DFT results

compound, space group, case, functional, remark, isotropic ¹¹⁵In hyperfine coupling a [MHz], axial ¹¹⁵In hyperfine coupling b (A∥ = a + 2b) [MHz]
indium gallium zinc oxide, P2/m, "selenium atom occupying an oxygen lattice site, Ga and Zn ordered in rows, charge +3, spin 1/2, on the O site with 1 Ga and 3 In at a mean 2.15 Å, about C1 symmetry, nucleus: In with 6 O at 2.15 to 2.27 Å, 3.2 Å from the atom with the most spin", r2SCAN on HSE06 geometries, this charge is never the stable one; the isotropic part lacks core polarization, -53.2, -1.67
c-diindium trioxide, -, "complex of interstitial fluorine and interstitial fluorine, charge -1, spin 1/2, about C1 symmetry, nucleus: In with 6 O at 2.07 to 2.21 Å, 2.13 Å from the atom with the most spin", r2SCAN on HSE06 geometries, the isotropic part lacks core polarization, -97.6, -2.42